DFT results

rev-vdW-DF2 predicts that WMo2ReSe8 in Pmm2 (in the WMo2ReS8 lattice) has an electronic density of states near the Fermi level (within about 0.4 eV) of 0.224 states/eV per atom.
DFT (PBE) predicts that trigonal CdPbTe$_{2}$ in P3m1, No. 156 (remark: without LO-TO splitting) has a maximum zone-center phonon frequency (no LO-TO splitting) of 130 cm^-1.
r2SCAN meta-GGA gives orthorhombic NiIn$_{2}$F$_{5}$ in Cmcm, No. 63 a largest atomic spin magnetic moment of 1.750 μB.
MS2 gives a 2D slab of WNBr an electronic density of states near the Fermi level (within about 0.2 eV) of 0.541 states/eV per atom.
DFT (PBE) gives tetragonal Al$_{2}$TiTa in I4/mmm, No. 139 (remark: without LO-TO splitting) a maximum zone-center phonon frequency (no LO-TO splitting) of 314 cm^-1.
PET-MAD-S 1.6 (machine-learned potential) predicts that tetragonal W$_{2}$InNaO$_{8}$ in I-4, No. 82 has a min. optical phonon freq. at Γ (imag. as negative) of 76.13 cm^-1.
optB88-vdW predicts that trigonal HfWSTe$_{3}$ in P3m1, No. 156 has an electronic density of states near the Fermi level (within about 0.2 eV) of 0.250 states/eV per atom.
DFT (PBEsol) predicts that NaCl-type YbTe (remark: without LO-TO splitting) has a maximum zone-center phonon frequency (no LO-TO splitting) of 112 cm^-1. Measurements on it find a zone-centre TO phonon of 98 cm⁻¹ (IR).
DFT (PBE) gives monoclinic NbScSr$_{4}$S$_{8}$ in C2/m, No. 12 a formation energy from the elements of -1.70 eV atom⁻¹.
r2SCAN+rVV10 gives tetragonal Sb$_{2}$Se in P4/nmm, No. 129 an electronic density of states near the Fermi level (within about 0.2 eV) of 0.378 states/eV per atom.
r2SCAN meta-GGA predicts that ScNbSi in Fmmm has an electronic density of states near the Fermi level (within about 0.2 eV) of 0.466 states/eV per atom.
MACE-MPA-0 (machine-learned potential) predicts that monoclinic Ta$_{2}$AlLaO$_{8}$ in P2, No. 3 (remark: without LO-TO splitting) has a maximum zone-center phonon frequency (no LO-TO splitting) of 810 cm^-1.
DFT-LDA predicts that monoclinic PtNi$_{4}$Ge$_{3}$ in Pm, No. 6 (same cell size and shape as Ni$_{4}$SiGe$_{3}$) has an electronic density of states near the Fermi level (within about 0.2 eV) of 0.570 states/eV per atom.
DFT (PBE) predicts that rhombohedral ordered NaTa$_{0.5}$Nb$_{0.5}$O$_{3}$ in R3, No. 146 ((0001)-plane biaxial strain: +1.5%) has a volume of 12.5 A^3/atom.
DFT (PBE) predicts that wurtzite AlN ((0001)-plane biaxial strain: +1.5%) has an E(ε) − E(0) of 6.177 meV atom⁻¹ and a mean in-plane stress σ$_{∥}$ (positive = tensile) of 6.338 GPa.
PET-OMat-S (machine-learned potential) predicts that rhombohedral ordered Hf$_{0.25}$Zr$_{0.75}$Se$_{2}$ in R-3m, No. 166 has a volume of 22.4 A^3/atom.
revPBE predicts that monoclinic ordered In$_{0.5}$GaAl$_{0.5}$O$_{3}$ in Cm, No. 8 has a conduction-band effective mass of 0.26 mₑ.
MACE-MPA-0 (machine-learned potential) predicts that YSiGeNbS8 in I-4m2 has a Voigt–Reuss–Hill shear modulus of 25.58 GPa, an E$_{Hill}$ of 67.59 GPa, a c$_{11}$ of 91.11 GPa, a c$_{12}$ of 26.31 GPa, a c$_{13}$ of 54.03 GPa and a c$_{33}$ of 155.3 GPa.
WC gives rhombohedral GaTlZnO$_{4}$ in R3m, No. 160 (at p = 3 GPa) a calculated bandgap energy of 0.47 eV.
DFT (PBEsol) predicts that WZ AlAs ((10-10)-plane biaxial strain: +1.2%) has a length of lattice vector c of 6.668 Å, a density ρ of 3.635 g cm⁻³, a mean nearest-neighbor separation of 2.461 Å, a minimum first-shell distance around Al of 2.461 Å, a first-shell Al bond distance (max.) of 2.488 Å and a relative change in the (10-10) interplanar spacing of -0.810 %. When unstrained AlAs (zincblende, F-43m) is measured, the density is 3.7 g/cm³ (298 K).
PET-OMAD-S (machine-learned potential) gives orthorhombic InScYN$_{3}$ in Imm2, No. 44 a volume of 12.7 A^3/atom.
DFT (PBE) gives orthorhombic ordered Zn$_{0.8}$Hg$_{0.2}$Te in Imm2, No. 44 a formation energy from the elements of -0.40 eV atom⁻¹.
DFT-LDA gives Li6ZnCl8 in Fm-3m (on the lattice of Li6CdCl8) a calculated bandgap energy of 4.12 eV.
DFT-LDA predicts that rhombohedral Ti$_{2}$CN in R-3m, No. 166 has a volume of 9.4 A^3/atom.